Q: What does r2SCAN+rVV10 give for orthorhombic antipolar ZrO2 (space group No. 61, Pbca) containing strontium on 6.25% of its cation sites and charge-balancing oxygen vacancies on 3.12% of its O sites (clamped to the polar phase's (111) plane at +2% biaxial strain, in its own lowest orientation, one quasi-random Zr30Sr2O62 cell)?
A: The effective coordination number (ECN) of Sr is 7.2, the mean Sr bond length is 2.540 angstrom, the effective coordination number (ECN) of Zr is 6.5, the mean Zr bond length is 2.148 angstrom, the effective coordination number (ECN) of O is 3.2 and the mean O bond length is 2.150 angstrom.

Task: estimate the r2SCAN+rVV10 result for orthorhombic antipolar Hf0.5Zr0.5O2 (space group No. 61, Pbca) containing strontium on 3.12% of its cation sites and charge-balancing oxygen vacancies on 1.56% of its O sites (clamped to the polar phase's (001) plane at +2% biaxial strain, in its own lowest orientation, one quasi-random Zr16Hf15SrO63 cell).
Answer: effective coordination number (ECN) of Sr 6.3, mean Sr bond length 2.483 angstrom, effective coordination number (ECN) of Hf 6.7, mean Hf bond length 2.138 angstrom, effective coordination number (ECN) of Zr 6.7 and mean Zr bond length 2.157 angstrom

Q: What does r2SCAN+rVV10 give for Sr:HfO2, monoclinic P21/c, with Sr on 3.12% of cation sites, compensating V_O on 1.56% and uncompensated V_O on 1.56% of O sites (stress-free, one quasi-random Hf31SrO62 cell)?
A: The effective coordination number (ECN) of Sr is 5.1, the mean Sr bond length is 2.445 angstrom, the effective coordination number (ECN) of Hf is 6.5, the mean Hf bond length is 2.122 angstrom, the effective coordination number (ECN) of O is 3.4 and the mean O bond length is 2.125 angstrom.